First-principles data

## Pd2AsSe3 (C2/m)
r2SCAN results
imaginary part of the dielectric constant due to interband transitions at 0.5 eV: 70
imaginary part of the dielectric constant due to interband transitions at 0.75 eV: 61
imaginary part of the dielectric constant due to interband transitions at 1 eV: 51
imaginary part of the dielectric constant due to interband transitions at 1.25 eV: 45
imaginary part of the dielectric constant due to interband transitions at 1.5 eV: 38
imaginary part of the dielectric constant due to interband transitions at 2 eV: 26

## Sr2Cu3AlGe4 (P-4m2)
r2SCAN results
imaginary part of the dielectric constant due to interband transitions at 0.5 eV: 46
imaginary part of the dielectric constant due to interband transitions at 0.75 eV: 26
imaginary part of the dielectric constant due to interband transitions at 1 eV: 14
imaginary part of the dielectric constant due to interband transitions at 1.25 eV: 11
imaginary part of the dielectric constant due to interband transitions at 1.5 eV: 9.7
imaginary part of the dielectric constant due to interband transitions at 2 eV: 10